First-principles data

## Al8PAs3Sb4 [C2]
DFT (r2SCAN) results
remark: doubtful
CBM effective mass: 0.33 m0

## ThNaKCl₆ [Cm, monoclinic]
hybrid DFT (HSE06) results
remark: doubtful
CBM effective mass: 0.98 m0

## SnMgSeTe [P6₃mc, hexagonal], at the lattice parameters of CdSnSeTe
DFT (LDA) results
CBM effective mass: 0.35 m0

## CaNaSbCl₆ [P312, trigonal]
hybrid DFT (HSE06) results
CBM effective mass: 1.13 m0